DFT results

SrBi$_4$Nb$_2$O$_{11}$Te in Pmc2$_1$ by r2SCAN -> total magnetic moment per atom 0.00 Bohr magnetons per atom